DFT results

GaAlPAs in R3m, +1% biaxial strain in the (11-20) plane, other dimensions held by HSE06@PBE => calculated Eg^dir 1.953 eV